Computed values

rVV10 predicts that Pt3TaTeSe7 (space group Pm) has a DOS within ~0.4 eV of EF of 0.398 states/eV per atom.

r2SCAN meta-GGA gives Lu2Zr2S7 (space group Fd-3m) a bulk modulus K of 85 GPa.

rVV10 gives monoclinic C18H12N2O2 (space group No. 5) (external pressure of 2 GPa) (remark: without LO-TO splitting) a maximum zone-center phonon frequency (no LO-TO splitting) of 3182 cm^-1.

HSE03 predicts that orthorhombic SrMoO3 ((001) biaxial strain, ε = +1.6%) has an average volume per atom of 12.6 Å^3/atom.